DFT results

Calculations on the (100) tetragonal Ti<sub>3</sub>Ag surface [P4/nmm, no. 129] (4.3 Å thick film) with HSE03 (remark: doubtful: the cell's symmetry or starting geometry may have kept it from a lower structure) yield a workfunction of 3.5 eV. With DFT-LDA, we obtain for monoclinic Rh<sub>9</sub>BiP<sub>5</sub> [P2, no. 3] (long dopant–dopant distance) an average DOS within approximately ±0.4 eV of the Fermi level of 0.428 states/eV per atom.